{"compound": "B4 magnesium monoxide", "system": "(11-20) in-plane biaxial strain of -3%", "method": "PBEsol", "(11-20) out-of-plane strain [%]": 3.619}
{"compound": "Ti2CO", "space_group": "R-3m, rhombohedral", "system": "(11-20) in-plane biaxial strain of +2%", "method": "PBEsol", "(11-20) out-of-plane strain [%]": -1.217}
{"compound": "RuCo2Si6", "space_group": "P-3m1, trigonal", "system": "(11-20) in-plane biaxial strain of +2%", "method": "PBEsol", "(11-20) out-of-plane strain [%]": -2.212}
{"compound": "HfCo6Ge4Si2", "space_group": "P-6m2, hexagonal", "system": "(11-20) in-plane biaxial strain of +1%", "method": "r2SCAN", "(11-20) out-of-plane strain [%]": -0.625}
{"compound": "Au2CuInSn", "space_group": "P3m1, trigonal", "system": "(11-20) in-plane biaxial strain of -4.5%", "method": "r2SCAN", "(11-20) out-of-plane strain [%]": 7.211}
{"compound": "B2NP", "space_group": "P3m1, trigonal", "system": "(11-20) in-plane biaxial strain of +1%", "method": "PBE", "(11-20) out-of-plane strain [%]": -0.336}
{"compound": "PdNiSi", "space_group": "P-62m, hexagonal", "system": "(11-20) in-plane biaxial strain of +1%", "method": "PBE", "(11-20) out-of-plane strain [%]": -1.158}
{"compound": "Co3Ni4Ge4", "space_group": "P3m1, trigonal", "system": "(11-20) in-plane biaxial strain of -0.5%", "method": "PBEsol", "(11-20) out-of-plane strain [%]": 0.478}
{"compound": "hexagonal gallium mononitride", "system": "(11-20) in-plane biaxial strain of +2.4%", "method": "PBEsol", "(11-20) out-of-plane strain [%]": -1.337}
{"compound": "19H-SiC", "space_group": "P3m1", "system": "+1.5% biaxial strain in the (11-20) plane", "method": "r2SCAN", "(11-20) out-of-plane strain [%]": -0.402}
{"compound": "Ge3Si2C", "space_group": "P3m1, trigonal", "system": "(11-20) in-plane biaxial strain of +1%", "method": "PBEsol", "(11-20) out-of-plane strain [%]": -0.596}
{"compound": "Mg6AlSn", "space_group": "P-6m2, hexagonal", "system": "(11-20) in-plane biaxial strain of +1.5%", "method": "PBE", "(11-20) out-of-plane strain [%]": -1.109}